DFT results

Within r²SCAN+rVV10, the band of the antisymmetric C-H stretch of CH2 bonded to C and Ru (2 modes per cell) at the reacting site after the step Ru(dmbd)(CO)3 → Ru(dmbd)(CO)2* + CO (dmbd = 2,3-dimethylbutadiene) on hydroxyl-covered (0001) face of alpha-Al$_2$O$_3$ with 15.3 bridged OH groups/nm² (1.4 nm² cell) (remark: the product may have lower forms) is found to have an average bond length for the stretching mode of 1.089 Å and a Cartesian force constant of the bonded pair projected onto the bond axis of 31.2 eV/Å².
The band of the antisymmetric Mo-Cl stretch of Cl bonded to Mo (one mode per cell) at the reacting site after the step O-H* + MoCl5 → O-MoCl4* + HCl on hydroxylated (101) face of α-cristobalite SiO$_2$ with 4.9 OH nm⁻² present as single silanols (1.6 nm² cell) was studied in rev-vdW-DF2 (remark: the product may have lower forms), where its average bond length for the stretching mode equals 2.253 Å.
Within r²SCAN+rVV10, the band of the O-Si stretch of SiH bonded to Hf and two O (one mode per cell) at the reacting site after the step O-H* + SiH3(NSi2H6) → O-SiH3* + disilazane on HfO$_2$($\bar{1}$11) (monoclinic, hydroxylated, terminal OH 2.3/nm², bridging OH 2.3/nm²) (1.3 nm² cell) (remark: the product may have lower forms) is found to have an average bond length for the stretching mode of 1.707 Å, a Cartesian force constant of the bonded pair projected onto the bond axis of 14.8 eV/Å² and a portion of the band attributable to the stated motion of 56 %.
The band of the C-C stretch of CH bonded to two C and Co (mixed with the bend of CH bonded to two C and Co; the higher in wavenumber of 2 such; 2 modes per cell) at the reacting site after the step CoCp(CO)2 → Co(C5H5)(CO)* + CO* on Mo(110) (clean) (1.1 nm² cell) was studied in rev-vdW-DF2 (remark: the product may have lower forms), where its average bond length for the stretching mode equals 1.434 Å.
Within rev-vdW-DF2, the band of the antisymmetric Si-Cl stretch of Cl bonded to Si (one mode per cell) at the reacting site after the step SiH2Cl2(g) → SiHCl2* + H* (at an adatom and the nearest rest atom (bare Si and bare Si)) on clean Si(111)(2×2) with adatoms (1.5 nm² cell) (remark: the product may have lower forms) is found to have an average bond length for the stretching mode of 2.072 Å.